{"compound": "Bi3SbTe6", "space_group": "R-3m", "system": "interstitial F, an ordered alloy", "method": "r2SCAN+rVV10", "net atomic charge of F from Bader analysis, defect charge state +1 [e]": -0.80, "net atomic charge of F from Bader analysis, defect charge state -1 [e]": -0.83}
{"compound": "BiSbTe3", "space_group": "P2/m", "system": "interstitial F, an ordered alloy", "method": "r2SCAN+rVV10", "net atomic charge of F from Bader analysis, defect charge state +1 [e]": -0.79, "net atomic charge of F from Bader analysis, defect charge state -1 [e]": -0.83}